Simulation summary

splitting of adsorbed C2 into 2 adsorbed carbon atoms on the (100) surface of rhodium; r²SCAN+rVV10//rev-vdW-DF2 (remark: not checked against measurements); reaction energy with each species adsorbed separately: -2.01 eV